We ran HSE12s on PdPtIn2 [Fm-3m] and found that its calculated E_gap is 0.00 eV.